DFT results

| Formula | System | Functional | Remark | Charge state of lowest formation energy over the whole Ge band gap [e] |
|---|---|---|---|---|
| V_O defect in the interface region of HfO2 on Ge(001) | interface 1: HfO2/top Ge(001) face, depth into amorphous HfO2: 4.6 Å, site coordination: 3 Hf | HISS | one site in one model; shallow levels aren't counted; includes a wider rearrangement of the stack; a lower structure may be missing | 2 |
| Ge_3≡Ge• + H near the GeO2/Ge(001) interface | at a depth of 0.8 Å in the Ge from interface 1 | HISS | one site in one model; shallow levels aren't counted; a lower structure may be missing | 0.00 |
| H interstitial near the Al2O3–Ge(001) interface | interface 2, a-Al2O3 on the lower Ge(001) face, 0.0 Å into the Al2O3, charge +1: bonded to 1 O, charge -1: bonded to 1 Ge | r2SCAN meta-GGA | one site in one model; shallow levels aren't counted | 1 |